First-principles data

compound & case & theory & remark & result \\
\hline
the reaction CH3C(O)2CHC(C)O* → CH3C(CH)(O)O* + CCO* on Ru(10-11) & - & harmonic transition-state theory on rev-vdW-DF2 & this method missed its lab check on barriers & log10 k_fwd (s⁻¹) at 200 °C 2.0; log10 k_fwd (s⁻¹) at 300 °C 4.2; log10 k_fwd (s⁻¹) at 400 °C 5.7; base-10 logarithm of the per-site reverse rate constant in s⁻¹ at 300 °C and unit coverages 1.3 \\
surface reaction N₂H₄(ads) + Cl(ads) → NH₂NH(ads) + HCl(ads) on Mo(110) bearing 5.3 preadsorbed Cl per nm² & supercell area of 1.12 nm² & harmonic transition-state theory on rev-vdW-DF2 & this method missed its lab check on clean surfaces' barriers; the layer rearranges into a higher form than its reference, and a lower one may exist & log₁₀(k1/s⁻¹), forward step, per site with θ = 1 for each adsorbed reactant, T = 200 °C 1.1; log₁₀(k1/s⁻¹), forward step, per site with θ = 1 for each adsorbed reactant, T = 300 °C 3.3; log₁₀(k1/s⁻¹), forward step, per site with θ = 1 for each adsorbed reactant, T = 400 °C 4.9 \\